DFT results

formula, case, functional, remark, average high-frequency dielectric constant ε∞
polar o-Hf0.5Zr0.5O2 co-doped on the cation sublattice with In (6.25%) and Ta (6.25%), "stress-free, one quasi-random Hf14Zr14In2Ta2O64 cell", hybrid DFT (HSE06), not checked against measurements, 4.57
"HfO2 in the tetragonal P42/nmc structure with Sr replacing 3.12% of the cations, charge-balanced by vacancies on 1.56% of the O sites", "stress-free, one quasi-random Hf31SrO63 cell", DFT (LDA), "not checked against measurements; the tetragonal cell is distorted, and is tetragonal only on average", 5.10
"monoclinic HfO2, space group P21/c", "clamped to the polar phase's (101) plane at -1% biaxial strain, in its own lowest orientation", r2SCAN+rVV10, not checked against measurements; the monoclinic phase is strongly distorted, 4.54
polar orthorhombic HfO2 (space group 29) with cation-site Er at 12.5% and compensating O vacancies on 3.12% of the O sublattice, "stress-free, one quasi-random Hf28Er4O62 cell", DFT (LDA), not checked against measurements, 5.01
ZrO2 in the tetragonal P42/nmc structure with Ta replacing 6.25% of the cations and N replacing 3.12% of the anions, "stress-free, one quasi-random Zr30Ta2O62N2 cell", DFT (PBEsol), not checked against measurements, 5.72
polar orthorhombic (Pca21) HfO2 with Y on 6.25% of the cation sites and Nb on 6.25% of the cation sites, "stress-free, one quasi-random Hf28Y2Nb2O64 cell", DFT (PBEsol), not checked against measurements, 5.23
polar orthorhombic ZrO2 (space group 29) with cation-site Zn at 6.25% and compensating O vacancies on 3.12% of the O sublattice, "stress-free, one quasi-random Zr30Zn2O62 cell", r2SCAN+rVV10, not checked against measurements, 4.96
t-ZrO2 (space group P42/nmc) with 3.12% Sn on cation sites and 1.56% uncompensated V_O per O site, "stress-free, one quasi-random Zr31SnO63 cell", DFT (r2SCAN), not checked against measurements, 5.15
t-phase Hf0.5Zr0.5O2 (space group P42/nmc), "clamped to the polar phase's (011) plane at -2% biaxial strain, in its own lowest orientation, one quasi-random Hf16Zr16O64 cell", r2SCAN+rVV10, not checked against measurements, 4.96
"monoclinic P21/c-phase HfO2 containing Ce on 12.5% of the cation sites, with the dopants filling one cation plane and then the adjacent one, normal to the polar phase's c axis", "stress-free, Hf28Ce4O64 cell", hybrid DFT (HSE06), not checked against measurements, 4.40
"tetragonal ZrO2:Y,Nb (P42/nmc, 12.5% Y and 12.5% Nb relative to all cations)", "stress-free, one quasi-random Zr24Y4Nb4O64 cell", hybrid DFT (HSE06), not checked against measurements, 4.70
ZrO2 in the tetragonal P42/nmc structure with Gd replacing 3.12% of the cations and F replacing 1.56% of the anions, "stress-free, one quasi-random Zr31GdO63F cell", r2SCAN+rVV10, not checked against measurements, 5.05
"tetragonal (P42/nmc) HfO2 co-doped with Gd on 12.5% and Ti on 6.25% of the cation sites, with compensating vacancies on 3.12% of the O sites", "stress-free, one quasi-random Hf26Gd4Ti2O62 cell", DFT (r2SCAN), "not checked against measurements; the tetragonal cell is distorted, and is tetragonal only on average; nearer to cubic than to tetragonal", 4.72
"aluminum-doped HfO2, monoclinic P21/c polymorph, 6.25% cation-site substitution, 1.56% of O sites vacant as compensation", "stress-free, one quasi-random Hf30Al2O63 cell", DFT (LDA), not checked against measurements, 4.87
"tetragonal HfO2:Al,Nb (P42/nmc, 6.25% Al and 6.25% Nb relative to all cations)", "clamped to the polar phase's (001) plane at 0% biaxial strain, in its own lowest orientation, one quasi-random Hf28Al2Nb2O64 cell", DFT (PBEsol), "not checked against measurements; the tetragonal cell is distorted, and is tetragonal only on average", 5.08
"cerium-doped ZrO2, monoclinic P21/c polymorph, 3.12% cation-site doping", "stress-free, one quasi-random Zr31CeO64 cell", r2SCAN+rVV10, not checked against measurements, 4.95
polar orthorhombic (Pca21) ZrO2 with Se on 6.25% of the anion sites, "stress-free, Zr32O60Se4 cell", hybrid DFT (HSE06), not checked against measurements, 5.21
monoclinic (P21/c) HfO2 with Si on 12.5% of the cation sites, "stress-free, one quasi-random Hf28Si4O64 cell", DFT (LDA), not checked against measurements; the monoclinic phase is strongly distorted, 4.80
monoclinic (P21/c) HfO2 with Y on 12.5% of the cation sites and compensating vacancies on 3.12% of the O sites, "stress-free, one quasi-random Hf28Y4O62 cell", DFT (PBEsol), not checked against measurements, 4.81
tetragonal (P42/nmc) ZrO2 with In on 12.5% of the cation sites and compensating vacancies on 3.12% of the O sites, "stress-free, one quasi-random Zr28In4O62 cell", hybrid DFT (HSE06), not checked against measurements, 4.65
"Hf0.5Zr0.5O2 in the tetragonal P42/nmc structure with Fe replacing 6.25% of the cations, charge-balanced by vacancies on 1.56% of the O sites", "stress-free, one quasi-random Hf15Zr15Fe2O63 cell", DFT (PBEsol), "not checked against measurements; the cell is held, and may deform if free", 5.49
"tetragonal ZrO2:La,Nb (P42/nmc, 6.25% La and 6.25% Nb relative to all cations)", "stress-free, one quasi-random Zr28La2Nb2O64 cell", DFT (PBEsol), not checked against measurements, 5.61
polar orthorhombic HfO2 (space group 29) with cation-site Sm at 6.25% and compensating O vacancies on 1.56% of the O sublattice, "stress-free, one quasi-random Hf30Sm2O63 cell", r2SCAN+rVV10, not checked against measurements, 4.70
polar orthorhombic (Pca21) Hf0.5Zr0.5O2 with Si on 3.12% of the cation sites, "stress-free, one quasi-random Zr16Hf15SiO64 cell", r2SCAN+rVV10, not checked against measurements, 4.87
"gadolinium-doped HfO2, monoclinic P21/c polymorph, 12.5% cation-site substitution, 3.12% of O sites vacant as compensation", "stress-free, one quasi-random Hf28Gd4O62 cell", DFT (LDA), not checked against measurements, 4.87
tetragonal (P42/nmc) ZrO2 with N on 1.56% of the anion sites and F on 1.56% of the anion sites, "stress-free, Zr32O62NF cell", r2SCAN+rVV10, not checked against measurements, 5.12
monoclinic (P21/c) HfO2 with Sb on 18.8% of the cation sites and compensating vacancies on 4.69% of the O sites, "stress-free, one quasi-random Hf26Sb6O61 cell", DFT (r2SCAN), not checked against measurements, 4.82
polar orthorhombic HfO2 (space group 29) with cation-site Cd at 3.12% and compensating O vacancies on 1.56% of the O sublattice, "stress-free, one quasi-random Hf31CdO63 cell", hybrid DFT (HSE06), not checked against measurements, 4.39
tetragonal (P42/nmc) ZrO2 with Al on 18.8% of the cation sites and compensating vacancies on 4.69% of the O sites, "stress-free, one quasi-random Zr26Al6O61 cell", DFT (PBEsol), "not checked against measurements; the tetragonal cell is distorted, and is tetragonal only on average", 5.06
polar orthorhombic (Pca21) ZrO2 with Sc on 12.5% of the cation sites and F on 6.25% of the anion sites, "stress-free, one quasi-random Zr28Sc4O60F4 cell", r2SCAN+rVV10, not checked against measurements, 4.87
polar orthorhombic (Pca21) ZrO2 with Sn on 18.8% of the cation sites, "stress-free, one quasi-random Zr26Sn6O64 cell", r2SCAN+rVV10, not checked against measurements, 4.94
polar o-ZrO2 co-doped on the cation sublattice with In (3.12%) and Nb (3.12%), "stress-free, one quasi-random Zr30InNbO64 cell", r2SCAN+rVV10, not checked against measurements, 5.09